Computed values

| crystal | symmetry | case | theory | κ_ph [W m-1 K-1] | κ_lat without phonon-isotope scattering [W m-1 K-1] | polycrystalline lattice thermal conductivity (100 nm grain size) [W m-1 K-1] | lattice component of thermal diffusivity [mm²/s] | volumetric heat capacity at constant volume [MJ/(m³ K)] | specific-heat-weighted anharmonic phonon linewidth in percent of frequency |
|---|---|---|---|---|---|---|---|---|---|
| GeAs | R3m | at 300 K | r²SCAN+rVV10 | 30 | 32 | 12 | 19 | 1.60 | 0.59 |